DFT results

CsNaPH [P3m1] by r²SCAN+rVV10 => vibrational free energy (50 K) 62 meV/atom, vibrational free energy (100 K) 56 meV/atom, vibrational free energy (200 K) 34 meV/atom, vibrational free energy (298 K) 2 meV/atom, vibrational free energy (600 K) -134 meV/atom, vibrational free energy (1000 K) -371 meV/atom
LiPrO$_{2}$ [P2$_{1}$/c] by r2SCAN meta-GGA => vibrational free energy (50 K) 59 meV/atom, vibrational free energy (100 K) 58 meV/atom, vibrational free energy (200 K) 49 meV/atom, vibrational free energy (298 K) 32 meV/atom, vibrational free energy (600 K) -58 meV/atom, vibrational free energy (1000 K) -234 meV/atom
SnSe2 [I-42d] by r²SCAN+rVV10 => vibrational free energy (50 K) 23 meV/atom, vibrational free energy (100 K) 16 meV/atom, vibrational free energy (200 K) -11 meV/atom, vibrational free energy (298 K) -50 meV/atom, vibrational free energy (600 K) -211 meV/atom, vibrational free energy (1000 K) -485 meV/atom
CsIn5S8 [C2/m] by r2SCAN meta-GGA => vibrational free energy (50 K) 31 meV/atom, vibrational free energy (100 K) 26 meV/atom, vibrational free energy (200 K) 5 meV/atom, vibrational free energy (298 K) -27 meV/atom, vibrational free energy (600 K) -166 meV/atom, vibrational free energy (1000 K) -411 meV/atom
La$_{3}$FeSiS$_{7}$ [P6$_{3}$] by r2SCAN meta-GGA => vibrational free energy (50 K) 37 meV/atom, vibrational free energy (100 K) 33 meV/atom, vibrational free energy (200 K) 16 meV/atom, vibrational free energy (298 K) -12 meV/atom, vibrational free energy (600 K) -139 meV/atom, vibrational free energy (1000 K) -366 meV/atom
CaGa$_{2}$As$_{2}$ [R$\bar{3}$m] by r2SCAN meta-GGA => vibrational free energy (50 K) 30 meV/atom, vibrational free energy (100 K) 26 meV/atom, vibrational free energy (200 K) 6 meV/atom, vibrational free energy (298 K) -24 meV/atom, vibrational free energy (600 K) -160 meV/atom, vibrational free energy (1000 K) -400 meV/atom
AgGaSnS$_{4}$ [I$\bar{4}$] by r²SCAN+rVV10 => vibrational free energy (50 K) 36 meV/atom, vibrational free energy (100 K) 32 meV/atom, vibrational free energy (200 K) 12 meV/atom, vibrational free energy (298 K) -18 meV/atom, vibrational free energy (600 K) -150 meV/atom, vibrational free energy (1000 K) -384 meV/atom
LaBiO$_{2}$Se [P2$_{1}$/m] by r2SCAN meta-GGA => vibrational free energy (50 K) 38 meV/atom, vibrational free energy (100 K) 34 meV/atom, vibrational free energy (200 K) 15 meV/atom, vibrational free energy (298 K) -13 meV/atom, vibrational free energy (600 K) -142 meV/atom, vibrational free energy (1000 K) -372 meV/atom
Ag2Ta4O11 [R-3c] by r2SCAN meta-GGA => vibrational free energy (50 K) 62 meV/atom, vibrational free energy (100 K) 59 meV/atom, vibrational free energy (200 K) 46 meV/atom, vibrational free energy (298 K) 25 meV/atom, vibrational free energy (600 K) -75 meV/atom, vibrational free energy (1000 K) -263 meV/atom
Sr$_{2}$CaO$_{3}$ [P$\bar{3}$m1] by r2SCAN meta-GGA => vibrational free energy (50 K) 45 meV/atom, vibrational free energy (100 K) 43 meV/atom, vibrational free energy (200 K) 31 meV/atom, vibrational free energy (298 K) 10 meV/atom, vibrational free energy (600 K) -96 meV/atom, vibrational free energy (1000 K) -295 meV/atom
BaPt$_{2}$S$_{3}$ [P4$_{1}$2$_{1}$2] by r2SCAN meta-GGA => vibrational free energy (50 K) 36 meV/atom, vibrational free energy (100 K) 31 meV/atom, vibrational free energy (200 K) 11 meV/atom, vibrational free energy (298 K) -20 meV/atom, vibrational free energy (600 K) -155 meV/atom, vibrational free energy (1000 K) -393 meV/atom
Na$_{2}$GeTeO$_{6}$ [P$\bar{3}$1c] by r2SCAN meta-GGA => vibrational free energy (50 K) 71 meV/atom, vibrational free energy (100 K) 70 meV/atom, vibrational free energy (200 K) 63 meV/atom, vibrational free energy (298 K) 48 meV/atom, vibrational free energy (600 K) -32 meV/atom, vibrational free energy (1000 K) -193 meV/atom
NaInTe2 [I4/mcm] by r²SCAN+rVV10 => vibrational free energy (50 K) 16 meV/atom, vibrational free energy (100 K) 7 meV/atom, vibrational free energy (200 K) -25 meV/atom, vibrational free energy (298 K) -70 meV/atom, vibrational free energy (600 K) -250 meV/atom, vibrational free energy (1000 K) -549 meV/atom
NbIrSn [F-43m] by r2SCAN meta-GGA => vibrational free energy (50 K) 31 meV/atom, vibrational free energy (100 K) 27 meV/atom, vibrational free energy (200 K) 9 meV/atom, vibrational free energy (298 K) -20 meV/atom, vibrational free energy (600 K) -151 meV/atom, vibrational free energy (1000 K) -386 meV/atom
Li2Si2O5 [Pbcn] by r2SCAN meta-GGA => vibrational free energy (50 K) 95 meV/atom, vibrational free energy (100 K) 95 meV/atom, vibrational free energy (200 K) 89 meV/atom, vibrational free energy (298 K) 78 meV/atom, vibrational free energy (600 K) 15 meV/atom, vibrational free energy (1000 K) -121 meV/atom
Ca4NiO6 [R-3c] by r²SCAN+U => vibrational free energy (50 K) 62 meV/atom, vibrational free energy (100 K) 62 meV/atom, vibrational free energy (200 K) 54 meV/atom, vibrational free energy (298 K) 39 meV/atom, vibrational free energy (600 K) -44 meV/atom, vibrational free energy (1000 K) -211 meV/atom
Sn2Te5 [C2/m] by r²SCAN+rVV10 => vibrational free energy (50 K) 14 meV/atom, vibrational free energy (100 K) 4 meV/atom, vibrational free energy (200 K) -30 meV/atom, vibrational free energy (298 K) -77 meV/atom, vibrational free energy (600 K) -264 meV/atom, vibrational free energy (1000 K) -572 meV/atom
Li$_{2}$WO$_{4}$(IV) by r2SCAN meta-GGA => vibrational free energy (50 K) 73 meV/atom, vibrational free energy (100 K) 72 meV/atom, vibrational free energy (200 K) 64 meV/atom, vibrational free energy (298 K) 49 meV/atom, vibrational free energy (600 K) -31 meV/atom, vibrational free energy (1000 K) -191 meV/atom
Y$_{2}$TeO$_{6}$ [P2$_{1}$2$_{1}$2$_{1}$] by r2SCAN meta-GGA => vibrational free energy (50 K) 69 meV/atom, vibrational free energy (100 K) 67 meV/atom, vibrational free energy (200 K) 59 meV/atom, vibrational free energy (298 K) 43 meV/atom, vibrational free energy (600 K) -40 meV/atom, vibrational free energy (1000 K) -206 meV/atom
TiAl3-type TaPd$_{3}$ by r2SCAN meta-GGA => vibrational free energy (50 K) 26 meV/atom, vibrational free energy (100 K) 22 meV/atom, vibrational free energy (200 K) 2 meV/atom, vibrational free energy (298 K) -30 meV/atom, vibrational free energy (600 K) -172 meV/atom, vibrational free energy (1000 K) -419 meV/atom
ZnInMoO4 [Imma] by r²SCAN+U => vibrational free energy (50 K) 62 meV/atom, vibrational free energy (100 K) 61 meV/atom, vibrational free energy (200 K) 52 meV/atom, vibrational free energy (298 K) 35 meV/atom, vibrational free energy (600 K) -53 meV/atom, vibrational free energy (1000 K) -226 meV/atom
cotunnite HfO2 [Pnma] by r2SCAN meta-GGA => vibrational free energy (50 K) 70 meV/atom, vibrational free energy (100 K) 68 meV/atom, vibrational free energy (200 K) 60 meV/atom, vibrational free energy (298 K) 44 meV/atom, vibrational free energy (600 K) -39 meV/atom, vibrational free energy (1000 K) -204 meV/atom
Cu8Ga2Al [C2/m] by r2SCAN meta-GGA => vibrational free energy (50 K) 31 meV/atom, vibrational free energy (100 K) 28 meV/atom, vibrational free energy (200 K) 10 meV/atom, vibrational free energy (298 K) -19 meV/atom, vibrational free energy (600 K) -151 meV/atom, vibrational free energy (1000 K) -384 meV/atom
LiAlB$_{14}$ [Imma] by r2SCAN meta-GGA => vibrational free energy (50 K) 121 meV/atom, vibrational free energy (100 K) 121 meV/atom, vibrational free energy (200 K) 119 meV/atom, vibrational free energy (298 K) 113 meV/atom, vibrational free energy (600 K) 70 meV/atom, vibrational free energy (1000 K) -34 meV/atom
CoPO$_{4}$ [Pna2$_{1}$] by r²SCAN+U => vibrational free energy (50 K) 88 meV/atom, vibrational free energy (100 K) 86 meV/atom, vibrational free energy (200 K) 76 meV/atom, vibrational free energy (298 K) 59 meV/atom, vibrational free energy (600 K) -23 meV/atom, vibrational free energy (1000 K) -183 meV/atom
MgScCrS4 [Imma] by r2SCAN meta-GGA => vibrational free energy (50 K) 45 meV/atom, vibrational free energy (100 K) 43 meV/atom, vibrational free energy (200 K) 31 meV/atom, vibrational free energy (298 K) 10 meV/atom, vibrational free energy (600 K) -96 meV/atom, vibrational free energy (1000 K) -294 meV/atom
NaAu(SO$_{4}$)$_{2}$ [P2$_{1}$/c] by r2SCAN meta-GGA => vibrational free energy (50 K) 88 meV/atom, vibrational free energy (100 K) 86 meV/atom, vibrational free energy (200 K) 75 meV/atom, vibrational free energy (298 K) 57 meV/atom, vibrational free energy (600 K) -29 meV/atom, vibrational free energy (1000 K) -194 meV/atom
MgZn$_{2}$F$_{6}$ [P$\bar{3}$1m] by r2SCAN meta-GGA => vibrational free energy (50 K) 52 meV/atom, vibrational free energy (100 K) 50 meV/atom, vibrational free energy (200 K) 40 meV/atom, vibrational free energy (298 K) 21 meV/atom, vibrational free energy (600 K) -77 meV/atom, vibrational free energy (1000 K) -264 meV/atom
Rb$_{2}$Cu$_{2}$TiS$_{4}$ [P4$_{2}$/mcm] by r2SCAN meta-GGA => vibrational free energy (50 K) 33 meV/atom, vibrational free energy (100 K) 29 meV/atom, vibrational free energy (200 K) 8 meV/atom, vibrational free energy (298 K) -23 meV/atom, vibrational free energy (600 K) -159 meV/atom, vibrational free energy (1000 K) -399 meV/atom
Cs$_{3}$NaCr$_{2}$O$_{8}$ [P$\bar{3}$m1] by r2SCAN meta-GGA => vibrational free energy (50 K) 59 meV/atom, vibrational free energy (100 K) 54 meV/atom, vibrational free energy (200 K) 35 meV/atom, vibrational free energy (298 K) 7 meV/atom, vibrational free energy (600 K) -114 meV/atom, vibrational free energy (1000 K) -330 meV/atom
cubic Lu$_{2}$Ge$_{2}$O$_{7}$ by r2SCAN meta-GGA => vibrational free energy (50 K) 71 meV/atom, vibrational free energy (100 K) 70 meV/atom, vibrational free energy (200 K) 61 meV/atom, vibrational free energy (298 K) 46 meV/atom, vibrational free energy (600 K) -36 meV/atom, vibrational free energy (1000 K) -199 meV/atom
BiMnS2Br [C2/m] by r2SCAN meta-GGA => vibrational free energy (50 K) 27 meV/atom, vibrational free energy (100 K) 21 meV/atom, vibrational free energy (200 K) -3 meV/atom, vibrational free energy (298 K) -37 meV/atom, vibrational free energy (600 K) -187 meV/atom, vibrational free energy (1000 K) -444 meV/atom